amorphous W50N39Si11 was studied in DFT-r2SCAN (remark: a learned potential made the glass), where its density equals 12.8 g/cm³. amorphous 64.9SiO2–29.1Al2O3–6.1Sc2O3 (mol%) was studied in a learned potential, where its density equals 2.580 g/cm³, its number density equals 74.730 atoms/nm³ and its mean coordination of the cations equals 4.258.